First-principles data

According to LDA (VWN), Ba2TeBr2 [R-3m] has a computed band gap of 2.57 eV.